Calculated properties

According to DFT (PBEsol), a neutral hafnium-on-barium antisite (site 2 of 2) in barium hafnium lead oxide (Ba3HfPb2O9) [P4/mmm] (supercell of 30 atoms) has an electronic density of states near the Fermi level (within about 0.4 eV) of 0.111 states/eV per atom. According to r2SCAN+rVV10, I substituting for S (next to 3 Ta) in TaWS4 [P-6m2] (1 in 16) has an electronic density of states near the Fermi level (within about 0.4 eV) of 0.230 states/eV per atom. According to SCAN, In2PSb [R3m] has an electronic density of states near the Fermi level (within about 0.4 eV) of 0.046 states/eV per atom. According to r2SCAN meta-GGA, Si7C3Ge4 [Imm2] has an electronic density of states near the Fermi level (within about 0.4 eV) of 0.085 states/eV per atom. At the DFT-LDA level, Zn substituting for Ga in InGaBi2 [P-4m2] (25% Zn) shows an electronic density of states near the Fermi level (within about 0.4 eV) of 0.379 states/eV per atom. According to DFT (PBE), P substituting for Si (site 5 of 7) in Sn2Ge3Si7 [P3m1] (1 in 21) has an electronic density of states near the Fermi level (within about 0.4 eV) of 0.154 states/eV per atom. At the DFT (PBE) level, intermetallic EuAg4Au [Cmmm] (remark: doubtful) shows an electronic density of states near the Fermi level (within about 0.4 eV) of 0.944 states/eV per atom and a degree of spin polarisation around EF of 56.64 %. According to DFT (PBEsol), AlB2-type niobium diboride has an electronic density of states near the Fermi level (within about 0.4 eV) of 0.329 states/eV per atom. At the DFT (PBEsol) level, a neutral cobalt vacancy in cobalt zirconium silicide (Co2ZrSi2) [I4/mmm] (supercell of 25 atoms) shows an electronic density of states near the Fermi level (within about 0.4 eV) of 0.567 states/eV per atom. According to r2SCAN+rVV10, antimony incorporated on the tellurium sublattice (site 2 of 3) in ordered PtS0.5Se0.75Te0.75 [P3m1] (1/9 substitution) has an electronic density of states near the Fermi level (within about 0.4 eV) of 0.264 states/eV per atom. At the rev-vdW-DF2 level, TiMoS2Te2 [P3m1] shows an electronic density of states near the Fermi level (within about 0.4 eV) of 0.477 states/eV per atom. According to DFT (PBEsol), W2MoN3 [P3m1] has an electronic density of states near the Fermi level (within about 0.4 eV) of 0.682 states/eV per atom. According to DFT (PBEsol), a neutral carbon vacancy (next to 2 Hf and 4 Zr) in ordered Hf0.5Zr0.5C [Pmmn] (supercell of 32 atoms) has an electronic density of states near the Fermi level (within about 0.4 eV) of 0.209 states/eV per atom. According to DFT (PBEsol), CSi7 [Amm2] has an electronic density of states near the Fermi level (within about 0.4 eV) of 0.135 states/eV per atom. According to DFT (PBEsol), lead incorporated on the aluminum sublattice in indium aluminum telluride (InAlTe3) [R-3] (1/6 substitution) has an electronic density of states near the Fermi level (within about 0.4 eV) of 0.200 states/eV per atom. According to r2SCAN meta-GGA, a neutral niobium vacancy (site 2 of 3) in ordered Ta0.25Nb0.75N [Cm] (supercell of 24 atoms) has an electronic density of states near the Fermi level (within about 0.4 eV) of 0.200 states/eV per atom. According to DFT (PBE), Sr2ZrRuO6 [I4/m] has an electronic density of states near the Fermi level (within about 0.4 eV) of 0.279 states/eV per atom, a degree of spin polarisation around EF of -69.89 % and a highest spin moment of any atom of 1.415 μB. According to rev-vdW-DF2, simple hexagonal tin has an electronic density of states near the Fermi level (within about 0.4 eV) of 0.504 states/eV per atom. At the DFT (PBEsol) level, a neutral C vacancy (site 2 of 3) in Hf2Zr2C3 [R3m] (28-atom cell) shows an electronic density of states near the Fermi level (within about 0.4 eV) of 0.441 states/eV per atom. According to vdW-DF-C09, intermetallic IrCu [P-6m2] has an electronic density of states near the Fermi level (within about 0.4 eV) of 1.087 states/eV per atom. At the DFT-LDA level, indium incorporated on the molybdenum sublattice (site 3 of 3) in molybdenum rhenium sulfide (Mo3ReS8) [Pmm2] (1/6 substitution) shows an electronic density of states near the Fermi level (within about 0.4 eV) of 0.475 states/eV per atom. According to DFT (PBEsol), GeSi3C3Sn [P3m1] has an electronic density of states near the Fermi level (within about 0.4 eV) of 0.170 states/eV per atom. According to DFT (PBE), P substituting for Se in NiSe2 [Pa-3] (1 in 16) has an electronic density of states near the Fermi level (within about 0.4 eV) of 0.600 states/eV per atom. According to DFT (PBE), intermetallic Mg6CdIn [P4/mmm] has an electronic density of states near the Fermi level (within about 0.4 eV) of 0.408 states/eV per atom. At the DFT-LDA level, Zn substituting for Al (next to 6 Al and 8 Ru) in Ru2Cu3Al5 [P4/mmm] (1 in 20) shows an electronic density of states near the Fermi level (within about 0.4 eV) of 0.369 states/eV per atom. At the DFT (PBE) level, ordered Sn0.125Si0.375Ge0.5 [Fmm2] shows an electronic density of states near the Fermi level (within about 0.4 eV) of 0.033 states/eV per atom and a mixing energy relative to SnGe and SiGe in the Pmma structure of 22.20 meV/atom. At the DFT (PBE) level, Mn substituting for Ni in Ni [Fm-3m] (1 in 27) shows an electronic density of states near the Fermi level (within about 0.4 eV) of 1.458 states/eV per atom, a degree of spin polarisation around EF of -61.40 %, a net spin magnetization integrated over the cell of 19.91 μB and a highest spin moment of any atom of 3.194 μB. According to WC, a neutral silicon vacancy (next to 5 Si, 2 Ti and 3 V) in titanium vanadium silicide (TiVSi4) [P2/c] (supercell of 24 atoms) has an electronic density of states near the Fermi level (within about 0.4 eV) of 0.431 states/eV per atom. According to r2SCAN meta-GGA, a neutral carbon vacancy (next to 4 Ti and 2 Zr) in ordered Zr0.5Ti0.5C [P4/mmm] (supercell of 32 atoms) has an electronic density of states near the Fermi level (within about 0.4 eV) of 0.230 states/eV per atom. At the AM05 level, a neutral germanium vacancy in Si2CGe [R3m] (supercell of 28 atoms) shows an electronic density of states near the Fermi level (within about 0.4 eV) of 0.161 states/eV per atom. At the SCAN level, GeSb2Te4 (GST124) [R-3m] shows an electronic density of states near the Fermi level (within about 0.4 eV) of 0.428 states/eV per atom. According to AM05, a neutral titanium vacancy in C54-titanium disilicide (supercell of 36 atoms) has an electronic density of states near the Fermi level (within about 0.4 eV) of 0.409 states/eV per atom.